r2SCAN+rVV10 run on CoPt2Cu(11-20) slab (R3m), slab thickness = 8.0 Å (remark: doubtful) finished: spin polarization near EF = -39.23 %
PET-OMAD-S (machine-learned potential) run on Pd3Au2In2Sn(11-20) slab (R3m), slab thickness = 8.8 Å (remark: doubtful: the cells may differ in a second way, such as a distortion that only some of them made, so their differences needn't come from the stated change) finished: surface energy = 0.85 J m⁻²
PBEsol run on YScO3 (Pnma), yttrium-site lanthanum, 1/8 substitution finished: substitution energy = 0.34 eV
mBEEF run on BaLaAgO4 (I4mm) finished: DOS within ~0.4 eV of EF = 0.219 states/eV per atom
TM run on sinoite (Si2N2O) finished: optical absorption threshold at 10 per micron = 6.669 eV, reflectivity R(λ = 589 nm) = 9.125 %, real refractive index (589 nm) = 1.866, 589 nm extinction coefficient = 0.000, real refractive index (193 nm) = 2.403, 193 nm extinction coefficient = 0.058; vs observed: refractive index 1.85 (sinoite, at 589 nm, greatest principal value)
v2-sregTM run on Ba2AgZn3Sb4 (C222), antimony-site lead (site 1 of 3), 1/12 substitution finished: DOS within ~0.4 eV of EF = 0.255 states/eV per atom
r²SCAN run on TaWCo9Cu (R3m), tantalum-site zirconium, 1/4 substitution finished: unit-cell parameter a = 5.082 angstrom, lattice parameter c = 18.65 angstrom, avg. dopant–NN distance (12 neighbors) = 2.605 angstrom, relative change in mean atomic volume = 0.701 %
r²SCAN run on Mg5ZnO6(110) slab (P-4m2), slab thickness = 4.0 Å finished: computed band gap = 1.67 eV